DFT results

C2MoN2Ru2V5 [No. 5] was studied in MVS, where its mean density of states in a window of roughly ±0.4 eV centred on EF equals 0.654 states/eV per atom.